With r²SCAN, we obtain for Rh6WNb (P-3m1) (remark: doubtful: it includes the strain energy of another functional's geometry) an energy of formation of -0.42 eV per atom.
Calculations on Si3GeSn2 (P3m1) with GGA-PBEsol yield a density of states within about 0.4 eV of the Fermi level of 0.177 states/eV per atom.